Calculated properties

Within GGA-PBEsol, a (100) film of SrCuZnGe2 (about 9 Å thick (on the ordered crystal's own axes)) is found to have a work function of 3.86 eV.
Within HISS+SOC, a (10-10)-oriented film of Sr6RhSb2 (approximately 8 Å thick, indexed in the ordered unit cell, with Ca on the outermost Sr sites) is found to have a work function of 2.83 eV.
Within GGA-PBEsol, a (10-10)-oriented film of Ti2Ge (approx. thickness 12 Å, Zr instead of the outermost Ti) is found to have a work function of 3.60 eV.
Within GGA-PBEsol, the (11-20) surface of Y2PdSe (space group No. 166) (5.9 Å thick) is found to have a work function of 3.22 eV.
A (100)-oriented film of Ba3Sr2Pt (approximately 9 Å thick, indexed in the ordered unit cell, with Rb on the outermost Ba sites) was studied in GGA-PBEsol, where its work function equals 2.30 eV.
Within HSE, the (001) surface of V2MoGe6 (space group No. 21) (19.7 Å thick) (remark: doubtful) is found to have a work function of 4.74 eV.
Within r²SCAN, the (100) surface of Ca6Zn5Sn (space group No. 71) (7.7 Å thick) is found to have a work function of 3.20 eV.
A (110)-oriented film of ScAg8Zn2 (thickness ≈ 8 Å, indices referred to the ordered cell) was studied in rev-vdW-DF2, where its work function equals 4.57 eV.
Within GGA-PBEsol, the (0001) surface of VRu3 (space group No. 194) (8.4 Å thick) is found to have a work function of 4.75 eV.
A (100)-oriented film of PdZrAs2 (approximately 8 Å thick, indexed in the ordered unit cell, with Pt on the outermost Pd sites) was studied in WC, where its work function equals 4.53 eV.
Within HSE, the (100) surface of BaAl2Sn2 (space group No. 129) (7.6 Å thick) is found to have a work function of 3.66 eV.
Within r²SCAN, the (110) surface of Hf5Fe4Al (space group No. 123) (8.8 Å thick) (remark: doubtful) is found to have a work function of 4.41 eV.